Calculated properties

| Crystal | Space group | Case | Method | Remark | Activation energy for Ta-vacancy-mediated diffusion at equilibrium under Ta-rich conditions, referenced to the most stable site [eV] | Activation energy for Ta-vacancy-mediated diffusion at equilibrium under N-rich conditions, referenced to the most stable site [eV] |
|---|---|---|---|---|---|---|
| tantalum mononitride (TaN) | P-6m2, no. 187 | Hf in solid solution, element-rich limits at μi = μi(pure element) or where a vacancy formation energy reaches zero, other compounds neglected | optB86b-vdW on r2SCAN geometries | the same calculation in r2SCAN missed its lab check | 7.17 | 4.50 |